Calculated properties

Within rev-vdW-DF2, InAlGa2Te2S2 (#8) is found to have a volume of 27.4 Å³/atom. A (001)-oriented surface of copper manganese telluride (Cu4MnTe4) (#121) (d_slab = 5.9 Å) was studied in PET-OMat-S (machine-learned potential), where its surface energy equals 0.46 J/m2. Within LDA, the (010) surface of Co3PdNi (Cmcm) (11.2 Å film) (remark: doubtful: it includes the strain energy of another functional's geometry) is found to have a surface energy of 2.27 J/m2. Within HSE06, Hg3CdS2Te2(11-20) surface (#160) (d_slab = 6.6 Å) is found to have a theoretical smallest direct gap of 1.660 eV. Within HSE06, tantalum bismuth antimonide (Ta10BiSb) (#12) is found to have a density of states within about 0.4 eV of the Fermi level of 0.506 states/eV per atom. Within LDA, neutral N at an interstitial site in titanium vanadium germanide (TiVGe) (#139) (calculated in a cell of 30 atoms) is found to have a density of states within about 0.4 eV of the Fermi level of 0.564 states/eV per atom. Within PET-OMat-S (machine-learned potential), BiInTlLaSe4 (#10) is found to have a bulk modulus of 34 GPa. Ir substituting for Co (next to 8 Fe and 4 Pt) in Fe6Co3Pt4Ni3 (Cmmm) (1 in 6) was studied in r2SCAN, where its density of states within about 0.4 eV of the Fermi level equals 0.586 states/eV per atom, its spin polarisation near the Fermi level equals -53.84 %, its net spin moment of the cell equals 54.97 μB and its largest spin moment on one atom equals 3.242 μB.